Simulation summary

## Bi2O2Te (I4/mmm)
DFT-r2SCAN results
ρ_calc: 9.408 g/cm3
mean NN distance: 2.564 Å
average nearest-neighbor distance around Te (CN = 20): 3.683 Å

## LiNbO3-type zinc metagermanate (R3c)
DFT-PBEsol results
ρ_calc: 6.438 g/cm3
mean NN distance: 1.905 Å
unit-cell edge length a: 5.036 Å
lattice parameter c: 13.11 Å
average nearest-neighbor distance around Ge (CN = 6): 1.924 Å